{"compound": "niobium(II) oxide (NbO)", "space_group": "Pm-3m", "method": "r2SCAN", "rms displacement along one axis at 298 K (Nb) [Å]": 0.055, "rms displacement along one axis at 298 K (O) [Å]": 0.065}
{"compound": "saltonseaite (Cl6K3MnNa)", "method": "r²SCAN+U+rVV10", "rms displacement along one axis at 298 K (K) [Å]": 0.147, "rms displacement along one axis at 298 K (Na) [Å]": 0.154, "rms displacement along one axis at 298 K (Mn) [Å]": 0.118, "rms displacement along one axis at 298 K (Cl) [Å]": 0.137}
{"compound": "Zn3WN4", "space_group": "I-42m", "method": "r2SCAN", "rms displacement along one axis at 298 K (Zn) [Å]": 0.079, "rms displacement along one axis at 298 K (W) [Å]": 0.057, "rms displacement along one axis at 298 K (N) [Å]": 0.074}
{"compound": "La2CoMnO6", "space_group": "R-3", "method": "r²SCAN+U", "rms displacement along one axis at 298 K (La) [Å]": 0.074, "rms displacement along one axis at 298 K (Co) [Å]": 0.062, "rms displacement along one axis at 298 K (Mn) [Å]": 0.055, "rms displacement along one axis at 298 K (O) [Å]": 0.093}
{"compound": "orthorhombic barium metasilicate", "method": "r2SCAN", "rms displacement along one axis at 298 K (Ba) [Å]": 0.101, "rms displacement along one axis at 298 K (Si) [Å]": 0.082, "rms displacement along one axis at 298 K (O) [Å]": 0.120}
{"compound": "Cs3S3Sb", "space_group": "P2_13", "method": "r²SCAN+rVV10", "rms displacement along one axis at 298 K (Cs) [Å]": 0.187, "rms displacement along one axis at 298 K (Sb) [Å]": 0.178, "rms displacement along one axis at 298 K (S) [Å]": 0.182}
{"compound": "Y3ScO6", "space_group": "Ia-3", "method": "r2SCAN", "rms displacement along one axis at 298 K (Y) [Å]": 0.061, "rms displacement along one axis at 298 K (Sc) [Å]": 0.067, "rms displacement along one axis at 298 K (O) [Å]": 0.074}
{"compound": "HgCd3Se4", "space_group": "P-43m", "method": "r²SCAN+rVV10", "rms displacement along one axis at 298 K (Hg) [Å]": 0.185, "rms displacement along one axis at 298 K (Cd) [Å]": 0.153, "rms displacement along one axis at 298 K (Se) [Å]": 0.134}
{"compound": "Ge8SSe7", "space_group": "P-1", "method": "r²SCAN+rVV10", "rms displacement along one axis at 298 K (Ge) [Å]": 0.123, "rms displacement along one axis at 298 K (Se) [Å]": 0.115, "rms displacement along one axis at 298 K (S) [Å]": 0.118}
{"compound": "Fe2O3", "space_group": "Ia-3", "method": "r²SCAN+U", "rms displacement along one axis at 298 K (Fe) [Å]": 0.064, "rms displacement along one axis at 298 K (O) [Å]": 0.071}
{"compound": "Ba2Sc2O5", "space_group": "Ima2", "method": "r2SCAN", "rms displacement along one axis at 298 K (Ba) [Å]": 0.084, "rms displacement along one axis at 298 K (Sc) [Å]": 0.075, "rms displacement along one axis at 298 K (O) [Å]": 0.094}
{"compound": "double perovskite O6RuSr2Tm", "method": "r2SCAN", "rms displacement along one axis at 298 K (Sr) [Å]": 0.087, "rms displacement along one axis at 298 K (Tm) [Å]": 0.059, "rms displacement along one axis at 298 K (Ru) [Å]": 0.052, "rms displacement along one axis at 298 K (O) [Å]": 0.089}